DFT results

Task: estimate the HSE06-D3(BJ)//r²SCAN+rVV10 result for the etch step (*O)2SiF2 + HF(g) + HF(g) → (*O)SiF3 + *OH + HF(g) (HF breaking the Si-O back bond, with a second HF as the proton's relay) on F-terminated α-quartz SiO$_{2}$(0001) (9.7 F/nm²) (supercell cross-section 1.44 nm²) (remark: not checked against measurements; a better way to the gas may need less).
Answer: desorption energy E$_{des}$ of the volatile product 0.25 eV